DFT results

With r2SCAN+rVV10, we obtain for monoclinic Ag₃Sn₄Te₈ in C2/m a mean Bader atomic volume of silver of 20.6 Å^3, a mean Bader atomic volume of tin of 22.4 Å^3 and a mean Bader atomic volume of tellurium of 35.0 Å^3.